Computed values

A substitutional boron dopant neighboring a substitutional platinum dopant in Si (q = -1) was studied in r2SCAN (remark: such values missed their lab check; one k-point can split like atoms by about 0.3 eV; the frozen core may make Si's shifts 10 to 20% too large), where its mean initial-state Si 2p binding energy shift of 2 atoms at 2.5 Å from the defect centre, relative to the pristine crystal equals -0.23 eV, its initial-state Si 2p core-level shift ΔEB with respect to the perfect crystal for the atom at 2.6 Å from the defect centre equals -0.55 eV, its mean initial-state Si 2p binding energy shift of 2 atoms at 3.0 Å from the defect centre, relative to the pristine crystal equals 0.18 eV, its initial-state Si 2p core-level shift ΔEB with respect to the perfect crystal for the atom at 3.2 Å from the defect centre equals -0.32 eV, its mean initial-state Si 2p binding energy shift of 4 atoms at 3.9 Å from the defect centre, relative to the pristine crystal equals -0.34 eV and its mean initial-state Si 2p binding energy shift of 2 atoms at 4.1 Å from the defect centre, relative to the pristine crystal equals -0.28 eV. A germanium substitutional on silicon neighboring the hydrogen interstitial in beta-Si3N4 (P63/m, #176) (q = +1) was studied in r2SCAN (remark: such values missed their lab check; the frozen core may make Si's shifts 10 to 20% too large), where its initial-state Si 2p BE shift vs. pristine bulk (one atom at 2.5 Å from the defect center, lower-valued of 2 distinct environments there) equals 0.59 eV, its average initial-state Si 2p core-level shift (CLS, binding-energy scale) from pristine bulk for 2 atoms in the shell 2.5 Å from the defect center, higher in value of the shell's 2 environments equals 0.89 eV, its mean initial-state Si 2p binding energy shift of 2 atoms at 3.3 Å from the defect centre, relative to the pristine crystal equals 0.66 eV and its initial-state Si 2p core-level shift ΔEB with respect to the perfect crystal for the atom at 3.6 Å from the defect centre equals 0.42 eV. A mercury substitutional on silicon in alpha-quartz SiO2 (q = -2) was studied in r2SCAN (remark: such values missed their lab check; the frozen core may make Si's shifts 10 to 20% too large), where its initial-state Si 2p core-level shift ΔEB with respect to the perfect crystal for the atom at 3.1 Å from the defect centre equals -2.29 eV, its mean initial-state Si 2p binding energy shift of 2 atoms at 3.2 Å from the defect centre, relative to the pristine crystal equals -2.45 eV and its initial-state Si 2p core-level shift ΔEB with respect to the perfect crystal for the atom at 3.4 Å from the defect centre equals -2.65 eV. Within r2SCAN, a boron substitutional on silicon neighboring the hydrogen interstitial in sinoite (Si2N2O) (q = 0) (remark: such values missed their lab check) is found to have an initial-state Si 2p core-level shift ΔEB with respect to the perfect crystal for the atom at 3.8 Å from the defect centre of -0.15 eV, an initial-state N 1s core-level shift ΔEB with respect to the perfect crystal for the atom at 3.8 Å from the defect centre of 0.01 eV, an initial-state O 1s core-level shift ΔEB with respect to the perfect crystal for the atom at 3.9 Å from the defect centre of 0.12 eV and an initial-state N 1s core-level shift ΔEB with respect to the perfect crystal for the atom at 4.2 Å from the defect centre of -0.13 eV. La on Hf's site in HfSiO4 (I41/amd) (charge -1) was studied in r2SCAN (remark: such values missed their lab check; the frozen core may make Si's shifts 10 to 20% too large), where its mean initial-state Si 2p binding energy shift of 2 atoms at 3.1 Å from the defect centre, relative to the pristine crystal equals -0.49 eV and its initial-state Si 2p core-level shift ΔEB with respect to the perfect crystal for the atom at 3.7 Å from the defect centre equals -0.46 eV. A germanium substitutional on silicon neighboring a carbon monovacancy in 4H-SiC (4H, q = +2, sites: C (4 Si at 1.89 Å) and Si (4 C at 1.89–1.90 Å)) was studied in r2SCAN (remark: such values missed their lab check; the frozen core may make Si's shifts 10 to 20% too large), where its mean initial-state Si 2p binding energy shift of 2 atoms at 2.5 Å from the defect centre, relative to the pristine crystal equals 1.42 eV and its initial-state Si 2p core-level shift ΔEB with respect to the perfect crystal for the atom at 2.6 Å from the defect centre equals 1.53 eV. Within r2SCAN, an oxygen monovacancy neighboring an oxygen monovacancy in zircon (ZrSiO4) (q = 0) (remark: such values missed their lab check; the frozen core may make Si's shifts 10 to 20% too large) is found to have an initial-state Si 2p core-level shift ΔEB with respect to the perfect crystal for the atom at 0.9 Å from the defect centre of -0.76 eV and a mean initial-state Si 2p binding energy shift of 2 atoms at 4.7 Å from the defect centre, relative to the pristine crystal of 0.12 eV. Within r2SCAN, interstitial F next to interstitial O in zinc-blende SiGe (F-43m) (an ordered alloy, charge -1) (remark: such values missed their lab check; one k-point can split like atoms by about 0.3 eV; the frozen core may make Si's shifts 10 to 20% too large) is found to have an initial-state Si 2p core-level shift ΔEB with respect to the perfect crystal for the atom at 1.2 Å from the defect centre of -0.05 eV, an initial-state Si 2p core-level shift ΔEB with respect to the perfect crystal for the atom at 2.8 Å from the defect centre of -0.24 eV, an initial-state Si 2p core-level shift ΔEB with respect to the perfect crystal for the atom at 3.5 Å from the defect centre of -0.36 eV, an initial-state Si 2p BE shift vs. pristine bulk (one atom at 3.6 Å from the defect center, lower-valued of 2 distinct environments there) of -0.37 eV, an average initial-state Si 2p core-level shift (CLS, binding-energy scale) from pristine bulk for 2 atoms in the shell 3.6 Å from the defect center, higher in value of the shell's 2 environments of -0.29 eV and an initial-state Si 2p core-level shift ΔEB with respect to the perfect crystal for the atom at 4.4 Å from the defect centre of -0.27 eV.